DFT results

r²SCAN run on benitoite-type KMgP3O9 finished: Mg quadrupolar coupling magnitude = 0.934 MHz, highest Mg NQR frequency = 0.280 MHz, zz component of the P electric-field-gradient tensor in its principal axis system = -7.73 ×10²¹ V/m², η of the EFG at P = 0.90
r²SCAN run on V5MoAl2 (I4/mmm, no. 139) finished: Al quadrupolar coupling magnitude = 4.92 MHz, highest Al NQR frequency = 1.48 MHz
r²SCAN run on TiRhPdCu (Pmmm, no. 47) finished: Cu quadrupolar coupling magnitude = 15.2 MHz, highest Cu NQR frequency = 7.77 MHz
r²SCAN run on Ni5Al2Ge (I4/mmm, no. 139) finished: Ge quadrupolar coupling magnitude = 9.70 MHz, highest Ge NQR frequency = 1.62 MHz
r2SCAN+rVV10 run on CaLa2P2 (P4/mbm, no. 127) finished: La quadrupolar coupling magnitude = 62.7 MHz, highest La NQR frequency = 13.4 MHz, zz component of the P electric-field-gradient tensor in its principal axis system = -0.79 ×10²¹ V/m², η of the EFG at P = 0.08
r²SCAN run on SrGeWO6 (P312, no. 149) finished: Ge quadrupolar coupling magnitude = 4.32 MHz, highest Ge NQR frequency = 0.719 MHz, zz component of the W electric-field-gradient tensor in its principal axis system = 7.52 ×10²¹ V/m², η of the EFG at W = 0.00, zz component of the O electric-field-gradient tensor in its principal axis system = 4.14 ×10²¹ V/m², η of the EFG at O = 0.50
r2SCAN+rVV10 run on Cs2BaCaBr6 (Pmmn) finished: Ba quadrupolar coupling magnitude = 19.4 MHz, highest Ba NQR frequency = 10.5 MHz, zz component of the Ca electric-field-gradient tensor in its principal axis system = -0.037 ×10²¹ V/m², η of the EFG at Ca = 0.66, Ca quadrupolar coupling magnitude = 0.036 MHz, highest Ca NQR frequency = 0.007 MHz
r²SCAN run on LuHfH4 (P4/mmm) finished: Hf quadrupolar coupling magnitude = 6.35 MHz, highest Hf NQR frequency = 1.36 MHz, zz component of the H electric-field-gradient tensor in its principal axis system = -0.15 ×10²¹ V/m², η of the EFG at H = 0.94, H quadrupolar coupling magnitude = 0.010 MHz, highest H NQR frequency = 0.010 MHz
r²SCAN run on LiSr2ReO6 (I4/m, no. 87) finished: Sr quadrupolar coupling magnitude = 30.5 MHz, highest Sr NQR frequency = 5.09 MHz, zz component of the Re electric-field-gradient tensor in its principal axis system = 3.46 ×10²¹ V/m², η of the EFG at Re = 0.00, Re quadrupolar coupling magnitude = 162 MHz, highest Re NQR frequency = 48.7 MHz
r²SCAN run on Ti4NiGe3 (I4/mcm, no. 140) finished: Ni quadrupolar coupling magnitude = 10.4 MHz, highest Ni NQR frequency = 5.21 MHz
r²SCAN run on Ti6IrIn (Pm-3, no. 200) finished: In quadrupolar coupling magnitude = 8.34 MHz, highest In NQR frequency = 1.39 MHz
r²SCAN run on Zr3MnGa3Ge2 (P-62m, no. 189) finished: Mn quadrupolar coupling magnitude = 13.5 MHz, highest Mn NQR frequency = 4.01 MHz, zz component of the Ga electric-field-gradient tensor in its principal axis system = -9.41 ×10²¹ V/m², η of the EFG at Ga = 0.03, Ga quadrupolar coupling magnitude = 38.9 MHz, highest Ga NQR frequency = 19.5 MHz